[DD-r2SCAN] zinc-blende GaAs, Si dopant on a Ga site, minimum-energy configuration at every charge state: elastic dipole P at charge +1, Fermi level at the valence band maximum, with Pij = P δij (positive for expansion of the host) = -0.9 eV
[rev-vdW-DF2//r2SCAN+rVV10] AlMe3 adsorbed on fluorinated monoclinic HfO2(001), with 7.6 bridging F per nm², undissociated, 0.95 molecules/nm² (remark: not checked against measurements; one of several forms of this termination; the surface is metastable, as it has a lower form): adsorption energy referenced to ½ (AlMe3)2 = -0.97 eV
[ωB97M-V//ωB97X-D3(BJ)] gaseous Mo(iPrCp)2H, name: hydridobis(isopropylcyclopentadienyl)molybdenum: Mo 4d character of the orbital vacated on vertical ionization = 76 %, C 2p character of the orbital vacated on vertical ionization = 22 %, rms radius of the orbital vacated by ionization without geometry relaxation = 1.6 Å
[HSE06 on r2SCAN geometries] a-InGaZnO (In:Ga:Zn = 1:3:6), O atom (bonded to 1 In and 3 Zn; 3.21 Å from the defect) at an O vacancy (charge 0; the missing O was bonded to 4 Zn; nearest metals Zn at 1.6 Å, Zn at 1.7 Å, Zn at 1.8 Å, Zn at 1.9 Å and Zn at 2.7 Å) (remark: such values missed their lab check; a learned potential made the glass): ¹⁷O QCC (C_Q) = 2.66 MHz